First-principles data

SnO₂ in non-crystalline form, reaction Sn-O + H2 → Sn-H + H-O of one molecule with one Sn-O bond, at the saddle point for one 2.05 Å bond chosen for a low-lying saddle, Sn under attack bound to 5 O, departing O bound to 3 Sn at 102° and 131° from the bond / r2SCAN+rVV10 (remark: a learned potential made the glass; other bonds change too; reducing the cations instead may be far more favourable; the H passes by way of another atom; the attacked bond doesn't fully break) / imaginary vibrational frequency with the remaining glass atoms frozen 380 cm^-1 / Sn–O distance (attacked atom to leaving atom) 2.09 Å / distance between the attacked Sn and the attacking H of the molecule 1.98 Å / r(attacking H···transferred H) 0.86 Å / O(leaving)–H(transferred) distance 2.13 Å
amorphous Zn2SiO4, reaction Zn-O + H2 → Zn-H + H-O of one molecule with one Zn-O bond, at one 2.01 Å bond picked for a low product, with the attacked Zn bonded to 5 O, and the leaving O to 1 Si and 2 Zn at angles of 95° and 140° to the bond, at the transition state / r2SCAN+rVV10 (remark: a learned potential made the glass; other bonds change too; reducing the cations instead may be far more favourable) / imaginary vibrational frequency with the remaining glass atoms frozen 518 cm^-1 / Zn–O distance (attacked atom to leaving atom) 2.60 Å / distance between the attacked Zn and the attacking H of the molecule 1.67 Å / r(attacking H···transferred H) 0.99 Å / O(leaving)–H(transferred) distance 1.26 Å
SiOₓ glass (x = 1.75, simulated as Si₄₀O₇₀), reaction Si-Si + HBr → Si-Br + H-Si of one molecule with one Si-Si bond, activated complex, typical 2.35 Å Si–Si bond, attacked Si bonded to 3 O and 1 Si, the Si that leaves bonded to 3 O and 1 Si at 106°, 109° and 117° to the bond / r2SCAN+rVV10 (remark: the glass is a bond-switching model; other bonds change too) / imaginary vibrational frequency with the remaining glass atoms frozen 601 cm^-1 / separation between the attacked Si and the departing Si 2.79 Å / Si(attacked)–Br(molecule) distance 3.01 Å / separation between the incoming molecule's Br and the transferred H 1.95 Å / Si(leaving)–H(transferred) distance 1.64 Å
amorphous SiOCN network in which 11% of the atoms are hydrogen (simulation cell Si₄₀O₄₀N₁₈C₁₀H₁₄), reaction Si-N + CH3OH → Si-OCH3 + H-N of one molecule with one Si-N bond, at one 1.75 Å bond picked for a low product, with the attacked Si bonded to 2 O and 2 N, and the leaving N to 3 Si at angles of 125° and 126° to the bond, at the transition state / r2SCAN+rVV10 (remark: the glass is a bond-switching model) / imaginary vibrational frequency with the remaining glass atoms frozen 886 cm^-1 / Si–N distance (attacked atom to leaving atom) 1.90 Å / Si(attacked)–O(molecule) distance 1.95 Å / separation between the incoming molecule's O and the transferred H 1.29 Å / N(leaving)–H(transferred) distance 1.22 Å